Simulation summary

According to r2SCAN linear response, AuVF6 in P2/m has a linear-response magnon bandwidth W of 467 meV, a θCW (linear response) of -68 K and a spin-wave velocity vsw from linear-response theory of 55.0 km/s.
At the r2SCAN linear response level, RbMnP in P4/nmm shows a linear-response magnon bandwidth W of 136 meV and a θCW (linear response) of -2277 K.
At the r2SCAN linear response level, CsMnScTe3 in Cmcm shows a linear-response magnon bandwidth W of 31 meV, a θCW (linear response) of -306 K and a spin-wave velocity vsw from linear-response theory of 20.0 km/s.
According to r2SCAN linear response, RbFePdF6 in F-43m has a linear-response magnon bandwidth W of 231 meV, a θCW (linear response) of -419 K, a spin wave stiffness coefficient calculated by the linear-response method of 825 meV Å² and a linear-response mean-field estimate of the Curie point of 733 K.